Calculations on the reaction Ru(PhEt)(Et-chd) → Ru(PhEt)* + Et-chd (with further changes of bonds; Ru(PhEt)(Et-chd) = (1-ethyl-1,4-cyclohexadiene)(ethylbenzene)ruthenium) on TiN(111) surface with a full O monolayer at bulk-continuation N sites, one in three O present as O-H (surface cell area 0.93 nm²) with RPBE//r2SCAN+rVV10 (remark: r2SCAN+rVV10 missed its lab check on barriers; crowded by its periodic images; from a constrained structure, not a true saddle) yield an activation barrier relative to the adsorbed state of 0.93 eV.
Calculations on the reaction Ru(tmm)(CO)3 → Ru(tmm)(CO)2* + CO (Ru(tmm)(CO)3 = tricarbonyl(trimethylenemethane)ruthenium) on HfO2 (amorphous, 6.7 surface F per nm²) (surface cell area 1.19 nm²) with optB88-vdW//r2SCAN+rVV10 (remark: r2SCAN+rVV10 missed its lab check on barriers; one patch of a glass that a learned potential made; the slab has a lower form) yield an activation barrier relative to the adsorbed state of 1.65 eV and an apparent activation energy relative to the separated reactants of 0.57 eV.